DFT results

NaAg2YCl6 [R-3] by TM => formation energy per atom -1.5 eV atom⁻¹
triclinic ordered GeS0.5Se1.5 [P-1, no. 2] by DFT-PBEsol => electronic DOS in a window of about ±0.4 eV centered on the Fermi energy 0.368 states/eV per atom
In5Sn [C2] by DFT-HSE06 => calculated VBM–CBM gap 0.0 eV
HfIrCoAl [F-43m] by r2SCAN-L => formation energy per atom -0.9 eV atom⁻¹
K2NiF4-type MnSr2O4, +2.4% biaxial strain parallel to (100), zero out-of-plane strain by DFT-r2SCAN (remark: not the ground state) => maximum local spin moment 2.597 Bohr magnetons, E_strain 14.22 meV/atom, direction-averaged in-plane stress σ_ip (positive for tension) 6.869 GPa; vs lab value: unstrained MnSr2O4 (K2NiF4 type, I4/mmm): ordered moment = 2.42 μB (for Mn, along c, neutron diffraction)
W4Nb3 [R3m] by DFT-r2SCAN => bulk resistivity at room temperature 6 micro-ohm cm
tetragonal ordered Mg0.5Cd0.5GeAs2 [I-4, no. 82], at 1 GPa by DFT-HSE06 => lattice constant a 5.946 Å, unit-cell edge length c 11.14 Å, volumetric mass density 4.907 g cm⁻³, average nearest-neighbour interatomic distance 2.477 Å, min. As–1NN distance 2.429 Å, longest As–X distance (X = first-shell neighbor) 2.642 Å
monoclinic HfLi2RbCsSe4 [P2, no. 3] by N12-SX => calculated VBM–CBM gap 3.7 eV
tetragonal VNi2AgS4 [P-42m, no. 111] by DFT-PBEsol => frequency of the lowest Γ-point optical mode (negative values denote imaginary frequencies) 64.92 1/cm
trigonal Ti3S4Te2 [P3m1, no. 156] by rVV10 => elastic modulus C33 46.04 GPa, elastic modulus C44 10.96 GPa, ν_H 0.258
YNiSi [P-6m2] by AM05 => electronic DOS in a window of about ±0.2 eV centered on the Fermi energy 0.743 states/eV per atom, avg. Fermi velocity v_F 4.128 10⁵ m/s
LaHg3Al [I4mm] by DFT (LDA) => electronic DOS in a window of about ±0.2 eV centered on the Fermi energy 0.394 states/eV per atom
orthorhombic AuLaO3 [Ama2, no. 40] by SevenNet-l3i5 (machine-learned potential) => frequency of the lowest Γ-point optical mode (negative values denote imaginary frequencies) 83.09 1/cm
MgCd3Pd6Si2 [R3m] by BEEF-vdW => electronic DOS in a window of about ±0.4 eV centered on the Fermi energy 0.305 states/eV per atom
LaPd2Si [R-3m] by DFT-HSE06 => bulk modulus K 103 GPa
monoclinic ordered In0.5Ga0.5S [C2/c, no. 15] by DFT-r2SCAN => electron effective mass 0.30 m0
SnTiSiGeO7 [P1] by DFT-r2SCAN => volume 12 A^3/atom
SrP [P-6m2] by DFT-r2SCAN => frequency of the lowest Γ-point optical mode (negative values denote imaginary frequencies) 114.8 1/cm, average κ_L at 300 K 4.770 W/(m K), phonon thermal conductivity perpendicular to the c-axis at 300 K 5.001 W/(m K), κ_L,c(300 K) 4.308 W/(m K), average lattice thermal conductivity of the isotopically pure crystal at 300 K 4.793 W/(m K)
triclinic SnNbS2Se2 [P-1, no. 2] by rev-vdW-DF2 => electronic DOS in a window of about ±0.4 eV centered on the Fermi energy 0.376 states/eV per atom
tetragonal Bi2Na2O2SSe [P4mm, no. 99], -1.5% uniaxial strain parallel to [001] by DD-RSH-CAM => calculated VBM–CBM gap 1.9 eV
hexagonal BiLiSr [P-6m2, no. 187] by DFT-r2SCAN => direction-averaged hole mass m_h (harmonic mean) 0.369 m0
TaIrRhAl [I-4m2] by PET-OMAD-S (machine-learned potential) => volume 15 A^3/atom
tetragonal Zn4Pt6MoNb [I4/mmm, no. 139] by DFT-PBEsol => calculated VBM–CBM gap 0.0 eV
orthorhombic MgB2C2 [Pnnm, no. 58], at 20 GPa by DFT-HSE06 => calculated E_g (direct) 2.514 eV